According to PBEsol+DMFT at 600 K, paramagnetic, rhombohedral Ca4VO5 (calcium vanadium oxide) (space group #166) (double counting: following, kelvin: 600) has a paramagnet's gap by DMFT of 2.7 eV, a paramagnet's largest lasting local moment along one axis by DMFT of 2.9 μB and a largest instantaneous local moment along one axis by DMFT of 2.96 μB. According to PBEsol+DMFT at 600 K, paramagnetic, cubic CaCoH3 (calcium cobalt hydride) (space group #221) (double counting: following, kelvin: 600) has a paramagnet's gap by DMFT of 0.0 eV, a mass enhancement by DMFT of 3.5, an electronic heat capacity coefficient γ by DMFT, per formula unit of 13.4 mJ/(mol K²), a paramagnet's largest lasting local moment along one axis by DMFT of 0.9 μB and a largest instantaneous local moment along one axis by DMFT of 1.46 μB. At the PBEsol+DMFT at 600 K, paramagnetic level, monoclinic Li8Fe3N6 (lithium iron nitride) (space group #15) (double counting: following, kelvin: 600) shows a paramagnet's gap by DMFT of 0.0 eV, a paramagnet's largest lasting local moment along one axis by DMFT of 2.4 μB and a largest instantaneous local moment along one axis by DMFT of 2.84 μB. According to PBEsol+DMFT at 600 K, paramagnetic, MnRh2Se4 (space group Fd-3m) (double counting: following, kelvin: 600) has a paramagnet's gap by DMFT of 0.7 eV, a paramagnet's largest lasting local moment along one axis by DMFT of 4.7 μB and a largest instantaneous local moment along one axis by DMFT of 4.72 μB. At the PBEsol+DMFT at 600 K with a fixed double counting, paramagnetic level, Cs2Ti3Te6 (space group P-31m) (double counting: fixed, kelvin: 600) shows a paramagnet's gap by DMFT of 0.0 eV, a mass enhancement by DMFT of 1.5, an electronic heat capacity coefficient γ by DMFT, per formula unit of 34.5 mJ/(mol K²), a paramagnet's largest lasting local moment along one axis by DMFT of 0.5 μB and a largest instantaneous local moment along one axis by DMFT of 1.60 μB. At the PBEsol+DMFT at 600 K with a fixed double counting, paramagnetic level, Zr3Cr4Ge4 (space group I4/mmm) (double counting: fixed, kelvin: 600) shows a paramagnet's gap by DMFT of 0.0 eV, a mass enhancement by DMFT of 2.2, an electronic heat capacity coefficient γ by DMFT, per formula unit of 94.6 mJ/(mol K²), a paramagnet's largest lasting local moment along one axis by DMFT of 1.2 μB and a largest instantaneous local moment along one axis by DMFT of 2.34 μB. According to PBEsol+DMFT at 600 K with a fixed double counting, paramagnetic, hexagonal intermetallic RbMg3Co2In6 (space group #191) has a paramagnet's gap by DMFT of 0.0 eV, a mass enhancement by DMFT of 1.5, an electronic heat capacity coefficient γ by DMFT, per formula unit of 26.5 mJ/(mol K²), a largest instantaneous local moment along one axis by DMFT of 1.39 μB and a paramagnet's largest lasting local moment along one axis by DMFT of 0.4 μB. According to PBEsol+DMFT at 600 K with a fixed double counting, paramagnetic, monoclinic Cs2Ti2As2O (space group #12) (double counting: fixed, kelvin: 600) has a paramagnet's gap by DMFT of 0.0 eV, a mass enhancement by DMFT of 1.8, an electronic heat capacity coefficient γ by DMFT, per formula unit of 30.4 mJ/(mol K²), a paramagnet's largest lasting local moment along one axis by DMFT of 0.5 μB and a largest instantaneous local moment along one axis by DMFT of 1.57 μB.